DFT results

| Compound | Case | Functional | Remark | IR band intensity per simulation cell (electric field along the surface normal) [km/mol] |
|---|---|---|---|---|
| α-cristobalite SiO2(101) surface with 4.9 single silanol groups per nm² | band of the twist of CH2 bonded to C and Mo (mixed with the rock of CH3 bonded to C; one mode per cell) at the reacting site after the step O-MoCl4* + BEt3 → O-MoEtCl3* + BEt2Cl (earlier: MoCl5 binds at O-H and loses Cl as HCl), A_cell = 1.6 nm² | r2SCAN+rVV10 | not checked against measurements; the product may have lower forms | 1.4 |